Simulation summary

Compound & Symmetry & System & Method & Remark & Result \\
\hline
bcc indium & - & - & GGA-PBE & - & density of electronic states g(E) within roughly 0.2 eV on either side of the Fermi level 0.452 states/eV per atom; average Fermi velocity 15.28 10⁵ m/s \\
PbSiGe$_{2}$ & R3m & - & GGA-PBE & - & density of electronic states g(E) within roughly 0.2 eV on either side of the Fermi level 0.135 states/eV per atom \\
Hf4ZnSn & C2/m & (010) surface, 3.6 Å film & GGA-PBE & - & density of electronic states g(E) within roughly 0.2 eV on either side of the Fermi level 1.173 states/eV per atom \\
Fe$_{3}$Co$_{2}$ & - & slab cut parallel to the (0001) plane, roughly 8 Å in thickness, corresponding to a {111} face of the cubic parent & GGA-PBE & - & density of electronic states g(E) within roughly 0.2 eV on either side of the Fermi level 0.868 states/eV per atom; DOS spin polarization near E$_{F}$ -60.35 %; maximum atom-resolved spin moment 2.652 Bohr magnetons \\
Si2CGe & P3m1 & - & DFT-LDA & - & density of electronic states g(E) within roughly 0.2 eV on either side of the Fermi level 0.140 states/eV per atom \\
TaSiC2 & R3m & (11-20) surface, 9.6 Å film & GGA-PBEsol & - & density of electronic states g(E) within roughly 0.2 eV on either side of the Fermi level 0.249 states/eV per atom \\
HfTiSi$_{4}$ (110) surface & F222 & 4.2-Å-thick slab & GGA-PBE & doubtful & density of electronic states g(E) within roughly 0.2 eV on either side of the Fermi level 0.432 states/eV per atom \\
LaPt$_{2}$GeSi (100) surface & P4/nmm & 8.7-Å-thick slab & GGA-PBE & - & density of electronic states g(E) within roughly 0.2 eV on either side of the Fermi level 0.371 states/eV per atom \\
Co$_{2}$NiSi$_{6}$ (100) surface & I4/mmm & 5.7-Å-thick slab & GGA-PBE & - & density of electronic states g(E) within roughly 0.2 eV on either side of the Fermi level 0.492 states/eV per atom \\
CuAl (110) surface & P4/mmm & 10.3-Å-thick slab & GGA-PBE & - & density of electronic states g(E) within roughly 0.2 eV on either side of the Fermi level 0.374 states/eV per atom \\
IrSn$_{2}$ (110) surface & Fm$\bar{3}$m & 4.5-Å-thick slab & GGA-PBEsol & doubtful & density of electronic states g(E) within roughly 0.2 eV on either side of the Fermi level 0.492 states/eV per atom \\
Lu & P63/mmc & (0001) surface, 16.4 Å film & r²SCAN & - & density of electronic states g(E) within roughly 0.2 eV on either side of the Fermi level 2.095 states/eV per atom \\
Ru$_{2}$CuAl$_{6}$ (100) surface & C2/m & 12.5-Å-thick slab & GGA-PBEsol & - & density of electronic states g(E) within roughly 0.2 eV on either side of the Fermi level 0.371 states/eV per atom \\
PtPdGe$_{2}$ (010) surface & Pmc2$_{1}$ & 18.4-Å-thick slab & optB88-vdW & - & density of electronic states g(E) within roughly 0.2 eV on either side of the Fermi level 0.434 states/eV per atom \\
Ti5C2N3 & C2/m & (100) surface, 8.7 Å film & GGA-PBE & - & density of electronic states g(E) within roughly 0.2 eV on either side of the Fermi level 0.512 states/eV per atom \\
white tin (tin) & - & (110) surface, 10.3-Å-thick slab & GGA-PBE & - & density of electronic states g(E) within roughly 0.2 eV on either side of the Fermi level 0.531 states/eV per atom \\